{"compound": "ordered Al₀.₅Ga₀.₅Sb₀.₇₅P₀.₂₅", "space_group": "Cmm2, No. 35", "method": "TASK", "electron band mass [m0]": 0.16}
{"compound": "GaCsBr₃", "space_group": "C2/m, No. 12", "method": "r2SCAN meta-GGA", "electron band mass [m0]": 0.62}
{"compound": "Sr₄PoS₃", "space_group": "Pm3̄m, No. 221", "method": "optB88-vdW", "electron band mass [m0]": 0.38}
{"compound": "ordered Ba₁.₅Sr₀.₅SnS₄", "space_group": "C2, No. 5", "method": "r2SCAN meta-GGA", "electron band mass [m0]": 0.54}
{"compound": "LaSeF", "space_group": "R3̄m, No. 166", "method": "DFT (PBEsol)", "electron band mass [m0]": 0.85}
{"compound": "Te3SeO8", "space_group": "Pm", "method": "HSE06+D3(BJ)", "remark": "doubtful", "electron band mass [m0]": 0.89}
{"compound": "Ca₄PAsBr₂", "space_group": "P2/m, No. 10", "method": "DFT (PBEsol)", "remark": "doubtful", "electron band mass [m0]": 0.44}
{"compound": "ordered AlAs₀.₅P₀.₅", "space_group": "C222, No. 21", "method": "r2SCAN meta-GGA", "electron band mass [m0]": 0.31}
{"compound": "HgPb₄STe₄", "space_group": "R3m, No. 160", "method": "DFT (PBEsol)", "electron band mass [m0]": 0.46}
{"compound": "BaMgAsCl", "space_group": "P4/nmm", "method": "HSE06 hybrid DFT", "electron band mass [m0]": 0.32}
{"compound": "ordered Cs₀.₇₅Rb₁.₂₅Se", "space_group": "Pm, No. 6", "method": "HLE16", "electron band mass [m0]": 0.41}
{"compound": "ZnRbCsSe", "space_group": "F4̄3m, No. 216", "method": "DFT (PBEsol)", "electron band mass [m0]": 0.32}
{"compound": "K2HOCl", "space_group": "P21/m", "method": "DFT (PBEsol)", "electron band mass [m0]": 0.45}
{"compound": "ZnSrBa₂S₄", "space_group": "Cmmm, No. 65", "method": "mTASK", "electron band mass [m0]": 0.41}
{"compound": "ordered Cs₀.₅Rb₀.₅ZnAs", "space_group": "P3̄m1, No. 164", "method": "HSE06 hybrid DFT", "electron band mass [m0]": 0.11}
{"compound": "Ca₂SrS₃", "space_group": "P3̄m1, No. 164", "method": "OFR2", "electron band mass [m0]": 0.42}